Computed values

1. aluminum nitride, Zr–Zr complex (Zr_Al–Zr_Al), q = -2: r2SCAN meta-GGA q_Bader(Al) for one atom 3.3 Å from the defect center 2.38 e, q_Bader(Al) for one atom 3.5 Å from the defect center 2.39 e, q_Bader(N) for one atom 3.7 Å from the defect center -2.33 e, q_Bader(N) for one atom 3.9 Å from the defect center -2.42 e, mean Bader charge per atom for 2 Al atoms lying 4.1 Å from the defect center 2.39 e
2. α-Al2O3 [R-3c], Hf on Al's site next to a vacancy of O, charge +1, atom: Al with 5 O at 1.84 to 1.99 Å, 1.9 Å from the defect: r2SCAN meta-GGA (remark: the vacancy's electrons may be shared out unevenly) ground-state Bader charge of Al 2.31 e, shift in the QTAIM atomic charge of Al from its value in the defect-free crystal -0.20 e